First-principles data

compound  case  method  remark  specific surface energy (mean of both faces, relative to the equally strained crystal) [J m⁻²]  E − E_bulk(monoclinic P21/c, unstrained) [meV per cation]  absolute electrostatic potential energy difference between the vacuum regions on either side of the slab [eV]
slab model of the orthorhombic Pca21 HfO2 (110) surface (free-standing, 8 cation layers)  polar axis along c, under -3% biaxial strain, clean surfaces  PBEsol on r2SCAN+rVV10 geometries  not checked against measurements; it may have no barrier to the lower form; only metastable  1.85  645.1  0.01